With r2SCAN+rVV10, we obtain for the band of the antisymmetric deformation of CH3 bonded to O (mixed with the umbrella of CH3 bonded to O; 16 modes per cell) on OCH3-terminated α-cristobalite SiO2(101) (4.9 OCH3/nm²) (1.6 nm² cell) (remark: such values missed their lab check in r2SCAN+rVV10) a minimum harmonic wavenumber among the band's modes of 1482 cm-1, a highest harmonic frequency in the band of 1504 cm-1, an ω_harm for an E-field along the surface normal of 1484 cm-1 and a harmonic vibrational frequency (E ∥ surface) of 1492 cm-1.